Calculated properties

Compound	Case	Functional	Remark	Result
freestanding ZrO2 thin film with (111) surfaces and 5 cation layers derived from the cubic P-43m structure	HF coverage of 1 per 45 Å² on each side	PBEsol on r2SCAN+rVV10 geometries	not checked against measurements; the film left that phase as it relaxed, and what it became depends on the search; the bare film was held to its symmetry	mean HF uptake energy per molecule, relative to the adsorbate-free film (negative if downhill) -2.249 eV
a free-standing (001) film of 2 cation layers cut from polar orthorhombic (Pca21) HfO2	polar axis c, 1×2 cell, with 1 × (O²⁻ added on the positive face and O²⁻ taken off on the negative face) per 52 Å² cell, faces named by its polarization as cut	one-shot HSE06 on r2SCAN+rVV10 orbitals and geometries	not checked against measurements; the film left that phase as it relaxed, and what it became depends on the search; rough, as the bare film leaves this phase	surface charge-pair formation energy E_f with respect to the clean film (per pair, negative when favoured) 0.094 eV
free-standing (011) slab of polar orthorhombic (Pca21) Hf0.5Zr0.5O2 with 8 cation layers	1 × (H⁺ attached to the negative side, Cl⁻ to the positive side) per 37 Å² cell, Hf and Zr occupying alternate planes, polar along c	one-shot HSE06 on r2SCAN+rVV10 orbitals and geometries	not checked against measurements; rough, as the bare film leaves this phase	HCl adsorption energy per pair of charges placed on the faces, relative to the clean slab (negative if exothermic) -1.185 eV